Computed values

| crystal | functional | impurity segregation energy from the bulk [eV] | shift in the Schottky barrier for electrons [eV] | excess volume introduced by the dopant [Å³] |
|---|---|---|---|---|
| Al-doped a-Ti$_{0.33}$Si$_{0.67}$/Si contact (sample 4, dopant on Si site 2 in plane 2, with 4 Si neighbors) | r2SCAN (VASP, relaxed, k points: 4) | -0.54 | 0.360 | 1.60 |